Computed values

| Formula | Symmetry | Case | Functional | Result |
|---|---|---|---|---|
| MnSiAl | P42/mmc | - | PBEsol+DMFT | largest persistent d-electron local moment in the paramagnet 0.846 μB; largest instantaneous d-shell moment m_inst 2.001 μB; quasiparticle mass renormalization 2.245 |
| In2Au2Ag | P-3m1 | - | MACE-MPA-0 (machine-learned potential) | atomic volume 22.1 Å^3/atom |
| Li2HfCl6 | R-3 | uniaxial strain ε = -2% along [11-20] | PET-OMat-S+D3(BJ) (machine-learned potential) | atomic volume 21.8 Å^3/atom |
| Ta6As5P | P-62m | - | DFT-r2SCAN | lowest optical-branch frequency at the BZ center (negative for an imaginary mode) 114.2 1/cm |
| Mg2ZrO4 | C2/m | - | PBEsol+U | atomic volume 13.1 Å^3/atom |
| Ti3MoRu2 | P4/mmm | - | MS0 | density of states within about 0.4 eV of the Fermi energy 0.650 states/eV per atom |
| CuAl5 | C2/m | - | DFT-r2SCAN | elastic-constant Debye temperature TD 471.1 K |
| PrGaSe2 | Pm | - | DFT-PBEsol | largest local magnetic moment (spin contribution) 2.016 μB |